Task: estimate the vdW-DF3-opt1 result for InAu3Sb (P-6m2).
Answer: volume per atom 22.1 Å^3/atom

Task: estimate the MACE-MPA-0 (machine-learned potential) result for Ni4Pt2Mn2Fe (Immm) (remark: not the ground state).
Answer: volume per atom 12.8 Å^3/atom

Task: estimate the DFT-LDA result for BeZnSTe (R3m) (+0.8% uniaxial strain along [0001]).
Answer: volume per atom 20.3 Å^3/atom

Task: estimate the MACE-MPA-0 (machine-learned potential) result for Ag4Au4Ge (I4/mmm).
Answer: volume per atom 18.0 Å^3/atom